At the TM level, trigonal SrPdPO6 (space group P312, No. 149) shows a cell volume per atom of 12.5 Å^3/atom.
According to HSE06+D3, monoclinic Hf2Te3SeCl4 (space group Cm, No. 8) has a mean bond length between the Se site and its 3 nearest neighbours of 2.644 Å.